Computed values

[r2SCAN+U] monoclinic U4Ba3O12 (C2/m): atomic volume = 18 Å3/atom
[r2SCAN] orthorhombic ScY3 (Cmcm): ρλ figure of merit along the worst transport axis = 34.9 ×10⁻¹⁶ Ω m², spin polarization P of the electric current = 2 %
[r2SCAN] Ca5Ir19Si12 (P-62m): DOS at EF = 0.30 per eV per atom
[r2SCAN+rVV10] tetragonal CuBa2O2I2 (I4/mmm): atomic volume = 25 Å3/atom